First-principles data

Within LDA, Zn2SnO4 (Cmmm) is found to have an E_form of -1.81 eV atom⁻¹.